TaPd2 (space group I4/mmm) / DFT-PBEsol / lowest q = 0 optical phonon frequency ν_opt (minus sign if imaginary): 128.6 cm^-1
MgTlF3 (space group Pm-3m), at 2 GPa / DFT-PBEsol / ε(0): 15.0
YNiAl2 (space group P4/mmm) / DFT (LDA) / average DOS within approximately ±0.4 eV of the Fermi level: 0.634 states/eV per atom
Mn1 Pd3 (space group R3̄m) / PBEsol+DMFT / calculated electronic band gap: 0.00 eV